Calculated properties

With HSE06-D3(BJ)//r²SCAN+rVV10 with a CCSD(T) cluster correction, we obtain for the etch step (*O)3Si(OH) + HF(g) + H2O(g) → (*O)2SiF(OH) + *OH + H2O(g) (HF breaking the Si-O back bond, with H2O as the proton's relay) on α-quartz SiO2(10-10) with 7.6 vicinal silanols per nm² (1.31 nm² cell) (remark: not checked against measurements) a co-adsorption energy of the two reactant molecules (negative if bound) of -1.19 eV, a ΔE_rxn with reactants and products at infinite separation of 0.35 eV and a reaction energy from separated reactants to adsorbed products of -0.06 eV.

Calculations on the etch step (*Ge)2(*GeH)GeF + HF(g) + NH3(g) → (*Ge)2GeF2 + *GeH2 + NH3(g) (HF breaking the Ge-Ge dimer bond, with NH3 as the proton's relay) on H-terminated Ge(100)-(2×1) (one H per dimer atom) (1.28 nm² supercell) with RPBE//r²SCAN+rVV10 (remark: not checked against measurements) yield a co-adsorption energy of the two reactant molecules (negative if bound) of -0.37 eV.

Calculations on the etch step (*N)2SiF2 + HF(g) + HF(g) → (*N)SiF3 + *NH + HF(g) (HF breaking the Si-N back bond, with a second HF as the proton's relay; once the site has reacted with 1 HF) on non-crystalline Si3N4 with surface concentrations [NH2] = 4.3 nm⁻² and [NH] = 4.3 nm⁻² (cleavage of the 1.71 Å bond of the Si initially coordinated by F at 1.59 and 1.60 Å and N at 1.71 and 1.73 Å, cell area 1.16 nm²) with rev-vdW-DF2//r²SCAN+rVV10 (remark: not checked against measurements; a proton is already shared or passed in the adsorbed state; one patch of a glass that a learned potential made; one site of one small amorphous model; the surface is metastable, as it has a lower form) yield a co-adsorption energy of the two reactant molecules (negative if bound) of -1.55 eV.